First-principles data

We ran r2SCAN on a-Si–Sr–Al–Ca–O (22.8 at.% Si, 6 at.% Sr, 4.9 at.% Al, 3.7 at.% Ca and 62.6 at.% O) (remark: a learned potential made the glass) and found that its total dielectric constant (electronic + ionic) is 7.367.
We ran r2SCAN on a-Zr–Hf–La–O (12.6 at.% Zr, 11.9 at.% Hf, 10.5 at.% La and 64.9 at.% O) (remark: a learned potential made the glass) and found that its total dielectric constant (electronic + ionic) is 23.558.